Computed values

formula	symmetry	method	POP share of the total hole scattering rate at 600 K (pure crystal) [%]	p-type power factor anisotropy at 600 K (AMSET, best-axis peak over worst-axis value at the same doping)	p-type PF_max (AMSET, best axis, 600 K) [μW/(cm K²)]	AMSET electrical conductivity at 600 K for a hole concentration of 10¹⁹ cm⁻³ [S/cm]	AMSET carrier mobility at a p-type doping level of 10¹⁹ cm⁻³ and T = 600 K [cm² V⁻¹ s⁻¹]
ordered Cd0.5Zn0.5Sb	P2_1/c	AMSET without the carriers' screening of phonons (r2SCAN's bands fitted to HSE06's, with spin-orbit coupling)	96	2.3	48.3	263	163